DFT results

DFT-PBEsol gives LiCu2TaSeS3 [Cm] a static relative permittivity of 5.8.
WC predicts that the (100) facet of ScAuAg [P4/nmm] (8.8 Å film) (remark: doubtful: it includes the strain energy of another functional's geometry) has a surface energy σ of 1.72 J m⁻².
SOGGA predicts that substitutional germanium on the aluminum site (Ge(Al)) in RuCuAl2 [Fm-3m] (1 in 16) has a density of states within about 0.4 eV of the Fermi energy of 0.421 states/eV per atom.
HSEsol predicts that Au2CuZn4 [R-3m] has a computed energy band gap of 0.00 eV.
DFT-HSE06 gives substitutional sulfur on the fluorine site (S(F)) (site 4 of 5) in NaZr2VF11 [C2/m] (1 in 22) a computed largest spacing between adjacent energy levels near the Fermi level of 2.531 eV, a computed energy separation between the highest filled and lowest empty states of 0.000 eV, a net spin magnetic moment per cell of 5 Bohr magnetons and a maximum local spin moment of 2.333 Bohr magnetons.
DFT-HSE06 predicts that the (100) facet of Ruddlesden-Popper Ba2SnO4 [I4/mmm] (10.4 Å film) has a computed energy band gap of 3.35 eV.
r²SCAN+SOC gives CaZn2GaSi [I-4m2] a density of states within about 0.4 eV of the Fermi energy of 0.231 states/eV per atom.
DFT-HSE06 predicts that a (100) film of CaY2Zn2 (about 12 Å thick (on the ordered crystal's own axes)) has a workfunction of 3.52 eV.
DFT-HSE06 gives Co11Pb3Si2 [P4/mmm] a density of states within about 0.4 eV of the Fermi energy of 0.232 states/eV per atom, a spin polarization near EF of -1.53 % and a maximum local spin moment of 2.171 Bohr magnetons.
DFT-HSE06 gives Ni2Cu3AlIn4 [Cm] a computed energy band gap of 0.00 eV.
DFT (LDA) gives a sheet of ZrSnS4 [C2/c] (2 layers) a CBM depth below vacuum of 6.02 eV.
r²SCAN+D3(BJ) gives Si2Sb2Te3S3 [P1] a lowest photon energy hν with α ≥ 10 μm⁻¹ of 1.692 eV, a reflectance R at λ = 589 nm of 43.89 %, an index of refraction at 589 nm of 4.463, an index of refraction at 193 nm of 1.645 and a k at 193 nm of 1.876.
PET-MAD-S 1.6 (machine-learned potential) predicts that substitutional tellurium on the selenium site (Te(Se)) (site 4 of 7) in Ta2Mo2SSe7 [Pm] (1 in 14) (remark: doubtful: it includes the strain energy of another functional's geometry) has an energy of substitution of 0.78 eV.
HISS gives a (11-20) film of In2Ga2P3As (about 10 Å thick (on the ordered crystal's own axes)) a VBM depth below vacuum of 5.75 eV.
DFT-PBEsol predicts that the (100) facet of TiMo6 [Fmmm] (6.3 Å film) has a workfunction of 3.92 eV.
HISS predicts that the (001) facet of clinopyroxene NaScGe2O6 (10.7 Å film) has a computed direct band gap of 4.324 eV.